- O vacancy with added H near the interface of SiO2 on the polar faces of 4H-SiC (model 3), 0.8 Å from interface 1 on the amorphous SiO2 side, Si-face (0001) 4H-SiC/SiO2 interface: HSE06 (remark: one site in one model; its depth differs with its charge; not checked against measurements) binding energy (positive if bound) relative to interstitial H 5.0 Å into the amorphous SiO2 (Fermi level at the CBM of 4H-SiC) -0.03 eV